[rev-vdW-DF2] formation of Hhfac* and NH2NH* from hfac* and N2H4* on Rh(100), Hhfac: hexafluoroacetylacetone (enol), hfac: hexafluoroacetylacetonate: stretched N-H bond length in the TS geometry (bond breaking) = 1.39 angstrom, O-H bond length in the transition state (forming bond) = 1.15 angstrom, absolute value of the transition-state imaginary frequency, frozen slab = 590 cm-1, transition-state net Bader charge of the adsorbate = -0.97 e, ZPE difference between transition state and initial state = -0.12 eV
[rev-vdW-DF2] NH2NH(ads) → NHNH(ads) + H(ads) on the Ir(100) surface: stretched N-H bond length in the TS geometry (bond breaking) = 1.39 angstrom, absolute value of the transition-state imaginary frequency, frozen slab = 1154 cm-1, transition-state net Bader charge of the adsorbate = -0.30 e, ZPE difference between transition state and initial state = -0.19 eV
[rev-vdW-DF2] elementary step CH3NH2* → CH3NH* + H* on D0₂₃-type ZrAl3(110) with Al termination (remark: a stray imaginary mode, so a lower structure may lie near): stretched N-H bond length in the TS geometry (bond breaking) = 1.56 angstrom, absolute value of the transition-state imaginary frequency, frozen slab = 944 cm-1, transition-state net Bader charge of the adsorbate = -1.02 e, ZPE difference between transition state and initial state = -0.27 eV
[rev-vdW-DF2] N2H4(ads) → NH2NH(ads) + H(ads) on Ru(0001) at a F precoverage of 11.8 nm⁻², lateral cell area: 1.02 nm² (remark: the barrier may be too high, as the path starts above the reactants' lowest state): stretched N-H bond length in the TS geometry (bond breaking) = 1.50 angstrom, absolute value of the transition-state imaginary frequency, frozen slab = 1166 cm-1, transition-state net Bader charge of the adsorbate = 0.27 e, ZPE difference between transition state and initial state = -0.21 eV
[rev-vdW-DF2] adsorbed CH2CNH → adsorbed CH2CN + adsorbed H on η2-CuAl(001) with Al/Cu termination, lattice axes labelled so that b < c < a: stretched N-H bond length in the TS geometry (bond breaking) = 1.69 angstrom, absolute value of the transition-state imaginary frequency, frozen slab = 562 cm-1, transition-state net Bader charge of the adsorbate = -1.89 e, ZPE difference between transition state and initial state = -0.21 eV